[rev-vdW-DF2//r2SCAN+rVV10] acetic acid adsorbed on diamond(100)-(2×1), with one H on each dimer atom, molecular adsorption, coverage 0.99 nm⁻² (remark: not checked against measurements): binding energy to the surface (negative if bound) = -0.25 eV
[optB88-vdW//rev-vdW-DF2] atomic Cl adsorbed on Si-terminated MnP-type RhSi(011) (axes b < a < c) precovered with 3.8 (Cp) per nm², in-plane cell area 1.58 nm² (remark: the same calculation in rev-vdW-DF2 missed its lab check on clean surfaces; the layer rearranges into a higher form than its reference, and a lower one may exist; the search may have missed a lower arrangement of the layer): ΔE_ads (negative for stable adsorption) = -3.08 eV
[RPBE-D3//r2SCAN+rVV10] SiMe3Cl adsorbed on hydroxylated anatase TiO2(001), with 4.7 terminal OH per nm², coverage 0.78 per nm², intact (remark: not checked against measurements; the real surface's reconstruction is left out): binding energy to the surface (negative if bound) = -0.70 eV
[r2SCAN+rVV10] WF₆ on clean RuAl(110), molecular adsorption, coverage 1.00 nm⁻² (remark: this method missed its lab check; partly dissociated, with a bond stretched by over 18%; at best metastable, as a reacted form is lower in r2SCAN+rVV10): binding energy to the surface (negative if bound) = -1.91 eV
[rev-vdW-DF2//r2SCAN+rVV10] RuCp2 adsorbed on Si0.5Ge0.5(100)-(2×1), with one Cl on each dimer atom, molecular adsorption, coverage 0.82 nm⁻² (remark: not checked against measurements; the gap nearly closes, so it's sensitive to the cell and method; one random arrangement of the alloy): binding energy to the surface (negative if bound) = -0.48 eV
[RPBE-D3//r2SCAN+rVV10] β-Si₃N₄(0001) with 6.0 F and 6.0 NH per nm² and adsorbed NH₂, molecular adsorption, coverage 0.67 nm⁻² (remark: not checked against measurements): binding energy to the surface (negative if bound) = -0.33 eV
[RPBE-D3//r2SCAN+rVV10] N₂ on an a-HfO₂ surface with an OH density of 6.7 nm⁻², molecular adsorption, coverage 0.84 nm⁻² (remark: not checked against measurements; one small patch, and a learned potential made the glass): binding energy to the surface (negative if bound) = -0.22 eV
[HSE06-D3//r2SCAN+rVV10] hexafluorobutadiene adsorbed on α-cristobalite SiO2(101) with 4.9 single silanols per nm², molecular adsorption, coverage 0.61 nm⁻² (remark: the same calculation in r2SCAN+rVV10 missed its lab check): binding energy to the surface (negative if bound) = -0.46 eV
[r2SCAN+rVV10] GaEt3 adsorbed on bare Ti(0001), molecular adsorption, coverage 0.84 nm⁻² (remark: this method missed its lab check; the slab's magnetism is unchecked; the slab's magnetism is probably much exaggerated; at best metastable, as a reacted form is lower in r2SCAN+rVV10): binding energy to the surface (negative if bound) = -2.36 eV
[RPA+rSE@PBEsol//r2SCAN+rVV10] HfCl₄ on the wurtzite ZnO (101̄0) surface, bare, molecular adsorption, coverage 0.75 nm⁻² (remark: not checked against measurements): binding energy to the surface (negative if bound) = -4.05 eV
[RPBE//rev-vdW-DF2] CFCOH/Ru(0001) (remark: the same calculation in rev-vdW-DF2 missed its lab check): ΔE_ads (negative for stable adsorption) = -3.56 eV, E_f (vs. H₂O(g), CH₄(g), HF(g), H₂(g)) = 3.82 eV
[r2SCAN+rVV10//rev-vdW-DF2] CH₃CN/Co(0001) (remark: the same calculation in rev-vdW-DF2 missed its lab check): ΔE_ads (negative for stable adsorption) = -1.96 eV, ΔE_form with CH₄, NH₃ and H₂ gases as the energy reference = 1.88 eV
[r2SCAN+rVV10] pyridine adsorbed on bare β-Ga2O3(010), molecular adsorption, coverage 0.73 nm⁻² (remark: the surface is metastable, as it has a lower form): binding energy to the surface (negative if bound) = -2.17 eV
[optB88-vdW//rev-vdW-DF2] Si-terminated hexagonal MoSi₂(101̄1) with adsorbed SiCl₃I (remark: the same calculation in rev-vdW-DF2 missed its lab check): ΔE_ads (negative for stable adsorption) = -0.66 eV, E_f (vs. HCl(g), SiH₄(g), HI(g), H₂(g)) = -3.75 eV
[r2SCAN+rVV10//rev-vdW-DF2] AlHF₂/W(110) (remark: the same calculation in rev-vdW-DF2 missed its lab check): ΔE_ads (negative for stable adsorption) = -2.92 eV, energy of formation from Al(s), HF(g) and H₂(g) = -5.09 eV
[rev-vdW-DF2] H₂(ads) on CO-precovered Mo(110) with a CO areal density of 7.1 × 10^14 cm⁻², in-plane cell area 1.12 nm² (remark: this method missed its lab check on clean surfaces): ΔE_ads (negative for stable adsorption) = -0.23 eV
[vdW-DF2] SiH(NMe2)3 adsorbed on bare Ir(111), molecular adsorption, coverage 0.98 nm⁻² (remark: the same calculation in r2SCAN+rVV10 missed its lab check; at best metastable, as a reacted form is lower in r2SCAN+rVV10): binding energy to the surface (negative if bound) = -1.15 eV
[r2SCAN+rVV10//rev-vdW-DF2] SiBr₃I(ads) on TaSi₂(101̄2) with Si termination (remark: the same calculation in rev-vdW-DF2 missed its lab check): ΔE_ads (negative for stable adsorption) = -0.56 eV, E_f (vs. HBr(g), SiH₄(g), HI(g), H₂(g)) = -3.58 eV
[RPBE//rev-vdW-DF2] Al(C₂H₅)F₂(ads) on RhAl(110) with Al/Rh termination (remark: the same calculation in rev-vdW-DF2 missed its lab check): ΔE_ads (negative for stable adsorption) = -1.08 eV, formation energy ΔE_f with respect to solid aluminum and gaseous CH₄, HF and H₂ = -2.02 eV
[rev-vdW-DF2] SiH₄ on θ-TaN(0001) with a full NH layer in place of the next N layer, molecular adsorption, coverage 1.12 nm⁻² (remark: not checked against measurements; an idealized termination): binding energy to the surface (negative if bound) = -0.20 eV
[rev-vdW-DF2] RhCl(PF₃)₂(ads) on NH-precovered Rh(111) with a NH areal density of 3.8 × 10^14 cm⁻², in-plane cell area 1.57 nm² (remark: this method missed its lab check on clean surfaces; it may split as it lands): ΔE_ads (negative for stable adsorption) = -3.31 eV, shift in adsorption energy vs. the clean surface (positive if weaker) = 0.02 eV
[r2SCAN+rVV10] GaMe3 adsorbed on a free monolayer of WSe2, coverage 0.66 per nm², intact (remark: not checked against measurements): binding energy to the surface (negative if bound) = -0.50 eV
[RPBE-D3//r2SCAN+rVV10] O3 adsorbed on bare GaN(10-10), coverage 1.01 per nm², intact (remark: not checked against measurements; at best metastable, as a reacted form is lower in r2SCAN+rVV10): binding energy to the surface (negative if bound) = -2.04 eV
[r2SCAN+rVV10] GaI₃ on hydroxylated α-Al₂O₃(0001) with 15.3 bridging OH per nm², molecular adsorption, coverage 0.73 nm⁻² (remark: not checked against measurements; counts from the monomer, though the vapour can be largely dimers): binding energy to the surface (negative if bound) = -1.78 eV
[rev-vdW-DF2] Hf(MeCp)2Me(OMe) adsorbed on bare Cu(111), molecular adsorption, coverage 0.67 nm⁻² (remark: the same calculation in r2SCAN+rVV10 missed its lab check): binding energy to the surface (negative if bound) = -0.91 eV
[HSE06-D3//r2SCAN+rVV10] HBr on Si(111) terminated by one CH₃ group per surface Si atom, molecular adsorption, coverage 0.87 nm⁻² (remark: not checked against measurements): binding energy to the surface (negative if bound) = -0.17 eV
[r2SCAN+rVV10] NH₂ on hydroxylated bixbyite Y₂O₃(111) with 3.1 bridging OH per nm², molecular adsorption, coverage 0.52 nm⁻² (remark: not checked against measurements): binding energy to the surface (negative if bound) = -0.84 eV
[r2SCAN+rVV10//rev-vdW-DF2] SiCl₂(ads) on NbSi₂(101̄2) with Si termination (remark: the same calculation in rev-vdW-DF2 missed its lab check): ΔE_ads (negative for stable adsorption) = -2.34 eV, ΔE_form with HCl, SiH₄ and H₂ gases as the energy reference = -2.26 eV
[RPBE//rev-vdW-DF2] atomic I adsorbed on Al-terminated θ-CuAl2(001) precovered with 10.9 Al per nm², 1.46 nm² cell (remark: the same calculation in rev-vdW-DF2 missed its lab check on clean surfaces): ΔE_ads (negative for stable adsorption) = -2.52 eV, shift in adsorption energy vs. the clean surface (positive if weaker) = -0.14 eV
[RPBE//rev-vdW-DF2] TaF₄(ads) on Al₃Ta(110) with Al termination (remark: the same calculation in rev-vdW-DF2 missed its lab check): ΔE_ads (negative for stable adsorption) = -1.92 eV, energy of formation from Ta(s), HF(g) and H₂(g) = -4.95 eV
[r2SCAN+rVV10] (3-dimethylaminopropyl)dimethylindium adsorbed on fluorinated bixbyite In2O3(111), with 10.1 F per nm², coverage 0.56 per nm², intact (remark: not checked against measurements; partly dissociated, with a bond stretched by over 18%; one of several forms of this termination; a bond of the surface opens): binding energy to the surface (negative if bound) = -2.43 eV
[rev-vdW-DF2] ZrCl4 adsorbed on bare C54-TiSi2(001), coverage 0.64 per nm², intact (remark: not checked against measurements; partly dissociated, with a bond stretched by over 18%; the thin slab distorts; the surface is metastable, as it has a lower form): binding energy to the surface (negative if bound) = -3.83 eV